When the reaction Hf-O + H2O → Hf-OH + H-O of one molecule with one Hf-O bond in non-crystalline HfSiO4 (for the bond with the lowest-energy transition state found) is calculated with r2SCAN on r2SCAN+rVV10 geometries (remark: barely checked against measurements; a learned potential made the glass; probably about 0.2 eV too low, to judge by coupled cluster on molecules; the search is unsure in glasses with a metal; the molecule may have easier ways to react; the attacked bond doesn't fully break), the activation energy E_a from the lowest-energy pre-reaction state at the bond is 0.47 eV. When an In atom (neighbours O at 2.14, 2.15, 2.17, 2.19, 2.22 and 2.39 Å; nearest metal Ga at 3.04 Å; 4.05 Å from the defect) at an O vacancy holding two H (charge +1; as H2; the missing O was bonded to 1 In and 2 Ga; nearest metals Ga at 2.1 Å, In at 2.5 Å, Ga at 2.6 Å, Ga at 2.9 Å and Ga at 3.4 Å) in In-Ga-Zn oxide (amorphous, 1:4:1 metal atomic ratio) is calculated with LAK on r2SCAN geometries (remark: not checked against measurements; a learned potential made the glass; the isotropic part lacks core polarization; this form is never the stable one in HSE06), the A_iso(¹¹⁵In) is 42.5 MHz, the ¹¹⁵In hyperfine interaction along the principal axis of weakest coupling is 42.0 MHz, the intermediate-magnitude principal value of the ¹¹⁵In hyperfine tensor is 42.7 MHz and the ¹¹⁵In hyperfine interaction along the principal axis of strongest coupling is 42.9 MHz.